First-principles data

| Compound | Symmetry | Case | Method | Remark | Hole eff. mass (directional harmonic avg.) [m0] |
|---|---|---|---|---|---|
| Fe$_4$Sb$_4$Se$_3$S | P1, triclinic | 20 GPa | r2SCAN meta-GGA | doubtful | 0.789 |
| Zn$_2$HfGeO$_6$ | R3, rhombohedral | - | DFT (PBEsol) | doubtful | 3.637 |
| C16H24B2P2 | P-1 | at 2 GPa | rVV10 | - | 1.548 |
| HfSn$_3$O$_8$ | C222, orthorhombic | - | DFT (PBEsol) | doubtful | 3.059 |
| SnGeSeTe | R3m, rhombohedral | - | DFT-LDA | doubtful | 0.194 |
| alpha-cristobalite GeO2 | P41212 | +1.6% biaxial strain in the (100) plane | AK13 | - | 3.613 |
| Li$_7$TaO$_6$ | R3, rhombohedral | (10$\bar{1}$0) biaxial strain, ε = +0.5% | DFT-LDA | doubtful: the differences between the cells may be largely numerical noise or rounding | 1.178 |
| C10H12O8 | P-1 | - | DFT-LDA | doubtful | 5.490 |
| lithium niobate-type magnesium metatitanate | - | uniaxial strain ∥ [1$\bar{1}$00]: +0.75% | MGGAC | - | 2.022 |
| Hf$_2$Zr$_2$S$_7$Se | P3m1, trigonal | uniaxial strain ∥ [0001]: -1% | r2SCAN meta-GGA | - | 0.331 |
| NaScW$_2$O$_8$ | P$\bar{3}$m1, trigonal | - | MS0 | doubtful | 3.566 |
| Zn$_4$SSe$_2$Te | Pmm2, orthorhombic | - | DFT-LDA | doubtful | 0.416 |